{"formula": "hexagonal CdSe", "case": "Pt substitutional on Cd", "xc": "r2SCAN+rVV10", "Bader charge of the Pt atom in charge state 0 [e]": 0.12, "Bader charge of the Pt atom in charge state -1 [e]": -0.06}